Computed values

Q: What does r2SCAN give for an H atom (neighbours Zn at 1.62 Å (which has 3 O), Zn at 1.69 Å (4 O); nearest O at 2.44 and 2.44 Å) at interstitial H (charge -1; as H on metal; nearest metals Zn at 1.6 Å, Zn at 1.7 Å, Ga at 2.7 Å, In at 2.9 Å and In at 3.3 Å) in non-crystalline InGaZnO4 formed by cooling at 3 kelvin per picosecond (remark: such values missed their lab check, which had only other elements; a learned potential made the glass; usually not the lowest form at this charge)?
A: The quadrupole coupling C_Q of ²H is 0.048 MHz and the field-gradient asymmetry η is 0.86.